DFT results

formula	space group	functional	remark	result
Fe2VSe4	C2/m	r2SCAN+rVV10	has imaginary modes	most imaginary phonon frequency -43 cm-1; highest phonon frequency 253 cm-1
CaF₆Sn₂	No. 2	r2SCAN+rVV10	has imaginary modes	most imaginary phonon frequency -22 cm-1; highest phonon frequency 522 cm-1; highest longitudinal phonon frequency at gamma 522 cm-1
Ba₆F₂₆Zn₇	No. 12	r2SCAN	has imaginary modes	most imaginary phonon frequency -52 cm-1; highest phonon frequency 496 cm-1
Ge4TeSe3	Pmn21	r2SCAN+rVV10	has imaginary modes	most imaginary phonon frequency -59 cm-1; highest phonon frequency 203 cm-1; highest longitudinal phonon frequency at gamma 193 cm-1
cubic lithium cesium molybdate	-	r2SCAN	has imaginary modes	most imaginary phonon frequency -72 cm-1; highest phonon frequency 968 cm-1
Ca₄H₁₄Mg₃	No. 189	r2SCAN	has imaginary modes	most imaginary phonon frequency -83 cm-1; highest phonon frequency 1547 cm-1; highest longitudinal phonon frequency at gamma 1540 cm-1
O₉Pb₃TiZr₂	No. 156	r2SCAN	has imaginary modes	most imaginary phonon frequency -36 cm-1; highest phonon frequency 803 cm-1; highest longitudinal phonon frequency at gamma 794 cm-1
brucite (magnesium dihydroxide)	-	r2SCAN+rVV10	has imaginary modes	most imaginary phonon frequency -143 cm-1; highest phonon frequency 3845 cm-1; highest longitudinal phonon frequency at gamma 3845 cm-1
B₂O₆Sr₂V	No. 166	r2SCAN+U	has imaginary modes	most imaginary phonon frequency -54 cm-1; highest phonon frequency 1368 cm-1; highest longitudinal phonon frequency at gamma 1367 cm-1
calcium hafnate (CaHfO₃)	No. 167	r2SCAN	has imaginary modes	most imaginary phonon frequency -125 cm-1; highest phonon frequency 816 cm-1
Bi₂Ca₂O₂Se₃	No. 12	r2SCAN	has imaginary modes	most imaginary phonon frequency -25 cm-1; highest phonon frequency 558 cm-1; highest longitudinal phonon frequency at gamma 557 cm-1
F₆HfSn	No. 225	r2SCAN	has imaginary modes	most imaginary phonon frequency -73 cm-1; highest phonon frequency 618 cm-1
Se₄Te	No. 9	r2SCAN+rVV10	has imaginary modes	most imaginary phonon frequency -18 cm-1; highest phonon frequency 281 cm-1; highest longitudinal phonon frequency at gamma 281 cm-1
FO₇Ta₃	No. 65	r2SCAN	has imaginary modes	most imaginary phonon frequency -54 cm-1; highest phonon frequency 1002 cm-1; highest longitudinal phonon frequency at gamma 963 cm-1
Cd₂Ge₂K₂O₇	No. 162	r2SCAN	has imaginary modes	most imaginary phonon frequency -54 cm-1; highest phonon frequency 922 cm-1; highest longitudinal phonon frequency at gamma 922 cm-1
Br₃Li₁₃N₁₀P₄	No. 225	r2SCAN	has imaginary modes	most imaginary phonon frequency -62 cm-1; highest phonon frequency 1162 cm-1
Rb2BaU2O7	I4/mmm	r2SCAN+U	has imaginary modes	most imaginary phonon frequency -29 cm-1; highest phonon frequency 776 cm-1; highest longitudinal phonon frequency at gamma 708 cm-1
CaMnMo₂O₈	No. 119	r2SCAN+U	has imaginary modes	most imaginary phonon frequency -72 cm-1; highest phonon frequency 975 cm-1
T′-phase samarium cuprate	-	r2SCAN	has imaginary modes	most imaginary phonon frequency -55 cm-1; highest phonon frequency 607 cm-1; highest longitudinal phonon frequency at gamma 599 cm-1
Bi2Ti2O7	Fd-3m	r2SCAN	has imaginary modes	most imaginary phonon frequency -131 cm-1; highest phonon frequency 760 cm-1
GeO₇Y₃	No. 20	r2SCAN	has imaginary modes	most imaginary phonon frequency -47 cm-1
O₁₁SrV₆	No. 63	r2SCAN+U	has imaginary modes	most imaginary phonon frequency -587 cm-1
Ag₂F₁₂Sr₅	No. 12	r2SCAN	has imaginary modes	most imaginary phonon frequency -64 cm-1; highest phonon frequency 415 cm-1; highest longitudinal phonon frequency at gamma 415 cm-1
F₇Rb₃Ti	No. 127	r2SCAN	has imaginary modes	most imaginary phonon frequency -33 cm-1; highest phonon frequency 663 cm-1; highest longitudinal phonon frequency at gamma 658 cm-1